First-principles data

Crystal  Space group  Theory  ΔH_f [eV/atom]
BiBa2Rb3I4  P2/m  r²SCAN  -1.7
Ti6NaH2Cl14  P-3m1  r2SCAN+rVV10  -1.7
Ag3O2  Immm  r²SCAN  -0.1
NaKO  C2/c  HSE  -1.0
NdLi2  I4/mmm  r2SCAN+rVV10  0.0
AgZnVO4  I-4  r²SCAN  -1.8
CaAuBi  F-43m  GGA-PBE  -0.7
SnMgCs2Te4  I-42m  r2SCAN+rVV10  -0.9
CaSnO4H2  P21/c  GGA-PBE  -1.8
Al4Mn3YO12  Im-3  r2SCAN+U  -3.0
Ba3SrTi2Re2O12  I-42d  r²SCAN  -2.9
FeTiTaO6  P42nm  r2SCAN+U  -2.8
LaCrIrO6  P312  r2SCAN+U  -2.2
TlCsI4  I-4  GGA-PBE  -0.7
Mg2BaSb2  P-3m1  rev-vdW-DF2  -0.8
Bi3IrRh2Hf3  P3m1  GGA-PBE  -0.6
Fe4Tl2O7  Cm  r²SCAN  -1.3
CdCuNaS2  P3m1  r²SCAN  -0.8
double perovskite WFeSr2O6  -  r²SCAN  -2.7
MnCs2I4  P21/m  GGA-PBE  -1.1
P2NH3S2  P1  PBE+D3  -0.2
AlIrNb  P-62c  r²SCAN  -0.7
Sn3Co8Mn4Sb  Pm-3m  r²SCAN  -0.1
MnIr  I41/amd  r²SCAN  -0.4